Simulation summary

rocksalt-structured MgO ((001)-oriented film under +2% biaxial strain, space group I4/mmm) was studied in r²SCAN+rVV10 (remark: not checked against measurements), where its average Mg–ligand bond length equals 2.111 Å, its min. Mg bond length equals 2.070 Å, its effective number of nearest neighbors around Mg equals 6, its maximum atomic displacement of Mg relative to its ideal position equals 0.00 Å and its maximum atomic displacement of O relative to its ideal position equals 0.00 Å.

The reaction MoOCl4 → MoCl4* + O* at a full inhibitor layer of butanal (bound by butanal → C4H7O* + ½ H2; 5.9 per nm²) on clean Mo(110) (lateral cell area: 1.54 nm²) was studied in optB88-vdW//r²SCAN+rVV10 (remark: not checked against measurements; an unconfirmed saddle; its electronic state is in doubt; the adsorbed precursor is ionized, so this holds only at about one per cell), where its activation energy from the adsorbed state equals 2.16 eV.